rev-vdW-DF2 predicts that cyclo[C(CH(CH3)2)CHCHC(CH3)(O)CHCH] adsorbed on Ru(10-15) has a shortest C–Ru bond length between adsorbate and surface of 2.13 Å, a shortest O–Ru bond length between adsorbate and surface of 2.04 Å, a maximum C–C bond distance in the adsorbate of 1.54 Å and a length of the C–O bond in the adsorbed state of 1.44 Å.